unsupported (010) nanosheet comprising 6 cationic layers of antipolar Pbca-ZrO2, reference cell for hkl: 10.1 × 5.3 × 5.1 Å, O → NH substitutions per face: 2 per 51 Å² / one-shot HSE06 on r²SCAN+rVV10 orbitals and geometries (remark: not checked against measurements; sensitive to the arrangement of H) / IE shift vs. bare film (from bulk Ev, avg. of both faces) -1.48 eV
a free-standing (010) film of 6 cation layers cut from monoclinic (P21/c) Hf0.5Zr0.5O2, Hf and Zr in alternate planes, with 2 × (O replaced by NH) on each face per 27 Å² cell / one-shot HSE06 on r²SCAN+rVV10 orbitals and geometries (remark: not checked against measurements; sensitive to the arrangement of H) / IE shift vs. bare film (from bulk Ev, avg. of both faces) -2.32 eV
free-standing (110) slab of tetragonal (P42/nmc) HfO2 with 6 cation layers, indexing cell 3.6 Å × 3.6 Å × 5.2 Å, H2O uptake of 4 per 26 Å² per side / HSE06 on r²SCAN+rVV10 geometries (remark: not checked against measurements; some molecules are loosely bound and turn easily; the bare film was held to its symmetry; sensitive to the arrangement of H) / IE shift vs. bare film (from bulk Ev, avg. of both faces) -1.69 eV